hexagonal Cu3Nb4 (P6/mmm, No. 191)
functional: PBEsol
near-Fermi-level density of states (DOS, window half-width ≈ 0.2 eV): 0.896 states/eV per atom
Voigt–Reuss–Hill shear modulus: 74.87 GPa
Hill-averaged Young's modulus: 198.2 GPa
c11: 284.1 GPa
c12: 167.4 GPa
c13: 102.9 GPa

cubic Sc6Mg2O (Fm-3m, No. 225), at 3 GPa
functional: HSE06
V/N: 20.1 Å3/atom

CoNi (P-3m1)
functional: r2SCAN
net spin moment: 1.23 μB per atom
lab value: Co0.5Ni0.5 (alloy, Fm-3m): saturation moment per atom = 1.14 μB

rhombohedral InKI3 (R3, No. 146)
functional: HSE06
average electron effective mass: 0.43 m_e

orthorhombic CoRu5W2 (Amm2, No. 38)
functional: r2SCAN
K0: 327 GPa

tetragonal Co2Pt5Zr (I4/mmm, No. 139)
functional: PBEsol
near-Fermi-level density of states (DOS, window half-width ≈ 0.2 eV): 0.894 states/eV per atom
spin polarization P close to the Fermi level: -49.43 %
Voigt–Reuss–Hill shear modulus: 106.3 GPa
Hill-averaged Young's modulus: 278.6 GPa
c11: 358.0 GPa
c12: 189.4 GPa

rhombohedral Al4Ga3P6N (R3m, No. 160)
functional: r2SCAN
ρ_calc: 3.206 g/cm³
average nearest-neighbour interatomic distance: 2.275 Å
cell parameter a: 3.782 Å
c-axis lattice parameter: 64.83 Å
average distance from the N site to its 4 nearest neighbors: 2.173 Å

cubic GaInNb6 (Pm-3, No. 200), +2.4% uniaxial strain along [111], other dimensions held
functional: r2SCAN
axial stress under uniaxial loading (tensile positive): 4.316 GPa

SnPt2S3Se3 (Cm)
functional: HSE12
theoretical bandgap energy: 0.84 eV

HfTi3O8 (Immm)
functional: GFN1-xTB (tight binding)
theoretical bandgap energy: 1.49 eV

rhombohedral Al5AgCo (R3m, No. 160)
functional: EAM (force field)
remark: doubtful: it relaxed to a cell whose proportions differ from the given one's by over 8%
c44: 30.34 GPa
Voigt-Reuss-Hill Poisson ratio ν_VRH: 0.338
polycrystalline P-wave velocity: 5.590 km s⁻¹
polycrystalline transverse sound velocity: 2.767 km s⁻¹
Debye characteristic temperature from elastic data: 368.3 K

monoclinic GaBiSn2Se2S3 (Cm, No. 8)
functional: HSE06
strong-absorption onset (α = 10 μm⁻¹): 1.772 eV
reflectance (589 nm): 46.86 %
optical constant n at 589 nm: 5.147
k (589 nm): 0.978
optical constant n at 193 nm: 1.348
k (193 nm): 2.030

orthorhombic UO2Br (Cmcm, No. 63)
functional: rVV10
remark: doubtful: the gap is so narrow that the bands may be crossed or inverted
theoretical bandgap energy: 0.05 eV

tetragonal Hf2Sr3S7 (I4/mmm, No. 139), on the lattice of Ba3Hf2S7
functional: LAK
harmonic mean of the directional hole effective masses: 0.827 m_e

rhombohedral Sn5In2 (R-3m, No. 166)
functional: PBEsol
V/N: 26.2 Å3/atom

rhombohedral Sc5SeP4 (R-3m, No. 166)
functional: r2SCAN
K0: 99 GPa

MgHgZn2Te4 (Amm2), -2% biaxial strain in the (010) plane
functional: r2SCAN
V/N: 30.8 Å3/atom

orthorhombic Ni3Fe8Mn (Pmmm, No. 47), at 10 GPa
functional: r2SCAN
net spin moment: 2.32 μB per atom

tetragonal Sn5SSe3Te (I4mm, No. 107), +2% uniaxial strain along [001]
functional: r2SCAN
V/N: 28.8 Å3/atom

orthorhombic BeSiN2 (Pna21), +1.5% biaxial strain in the (001) plane
functional: PET-OMAD-S (machine-learned potential)
energy relative to the unstrained structure: 6.476 meV per atom
direction-averaged in-plane stress σip (positive for tension): 8.045 GPa

cubic NiCr (Pm-3m, No. 221)
functional: HSE06
maximum spin magnetic moment on a single atom: 3.472 Bohr magnetons

trigonal Sn2TaHf3 (P-3m1, No. 164)
functional: MGGAC
near-Fermi-level density of states (DOS, window half-width ≈ 0.2 eV): 0.455 states/eV per atom

In3GaP3Sb (Cm), -3% uniaxial strain along [010]
functional: r2SCAN
cell parameter a: 13.98 Å
unit-cell edge length b: 4.074 Å
c-axis lattice parameter: 7.393 Å
ρ_calc: 5.025 g/cm³
average nearest-neighbour interatomic distance: 2.502 Å
min. P–1NN distance: 2.387 Å

tetragonal Ga2Al2Co3Mn (P4mm, No. 99)
functional: MACE-MPA-0 (machine-learned potential)
ΔEf: -0.40 eV atom⁻¹

rhombohedral calcium stannate (R-3, No. 148)
functional: PBEsol
average electron effective mass: 0.37 m_e

tetragonal InPt2U (I4/mmm, No. 139), +1% biaxial strain in the (001) plane
functional: PBEsol
near-Fermi-level density of states (DOS, window half-width ≈ 0.4 eV): 1.643 states/eV per atom
maximum spin magnetic moment on a single atom: 1.453 Bohr magnetons
energy relative to the unstrained structure: 2.249 meV per atom
direction-averaged in-plane stress σip (positive for tension): 1.784 GPa

monoclinic Ta6ZrC7 (C2/m, No. 12), +2% biaxial strain in the (001) plane
functional: r2SCAN
maximum distance from Zr to its first-shell neighbors: 2.336 Å
lattice strain Δd/d0 of the (001) planes: -1.207 %

orthorhombic Bi2CdMgNaRb (Pmm2, No. 25)
functional: rev-vdW-DF2
remark: doubtful: it includes the strain energy of another functional's geometry
ΔEf: -0.37 eV atom⁻¹

orthorhombic SnAlCo2 (Cmcm, No. 63)
functional: PBEsol
ρ_calc: 8.354 g/cm³
average nearest-neighbour interatomic distance: 2.491 Å

MgSc2GeO6 (R3)
functional: r2SCAN
V/N: 10.6 Å3/atom

tetragonal GaAl2ZnLa (I4mm, No. 107), on the lattice of LaZnAl2Si
functional: vdW-DF-C09
remark: doubtful
near-Fermi-level density of states (DOS, window half-width ≈ 0.2 eV): 0.336 states/eV per atom

monoclinic Ni2PtCo3 (P2/m, No. 10)
functional: HSE06
remark: doubtful: the cell isn't fully relaxed
V/N: 12.6 Å3/atom